Simulation summary

| Crystal | Symmetry | System | Theory | Remark | Result |
|---|---|---|---|---|---|
| fcc Cu | - | +3% uniaxial strain along [001] | MS2 | - | near-Fermi-level density of states (DOS, window half-width ≈ 0.2 eV) 0.300 states/eV per atom; average Fermi velocity 10.88 10⁵ m/s |
| MgScHf | I4mm | - | WC | - | near-Fermi-level density of states (DOS, window half-width ≈ 0.2 eV) 0.778 states/eV per atom; average Fermi velocity 2.739 10⁵ m/s |
| CoPt2 | #139 | +1% biaxial strain in the (001) plane | r²SCAN | - | near-Fermi-level density of states (DOS, window half-width ≈ 0.2 eV) 0.702 states/eV per atom; average Fermi velocity 5.205 10⁵ m/s; spin polarisation of the electronic states near the Fermi level -52.23 %; highest spin magnetic moment among all atomic sites 2.202 μB |
| Sc2Ir2Zn | Immm | on the lattice of Sc2Co2Zn | PBEsol | - | near-Fermi-level density of states (DOS, window half-width ≈ 0.2 eV) 0.578 states/eV per atom |
| V2Ga3 | #2 | - | r²SCAN | - | near-Fermi-level density of states (DOS, window half-width ≈ 0.2 eV) 0.372 states/eV per atom |
| Zr4TiS5 | C2/m | - | BLYP | - | near-Fermi-level density of states (DOS, window half-width ≈ 0.2 eV) 0.608 states/eV per atom |
| Ni4Rh5Cu | #123 | on the lattice of Ni4Pt5Cu | r²SCAN | doubtful: a missing or small moment may come from starting with too little spin, or none | near-Fermi-level density of states (DOS, window half-width ≈ 0.2 eV) 1.552 states/eV per atom |
| B1 InP | - | -1.5% biaxial strain in the (001) plane | PBEsol | - | near-Fermi-level density of states (DOS, window half-width ≈ 0.2 eV) 0.510 states/eV per atom; average Fermi velocity 7.560 10⁵ m/s; energy difference ΔE with respect to the unstrained lattice 5.462 meV/atom; mean biaxial stress (tension positive) -2.995 GPa |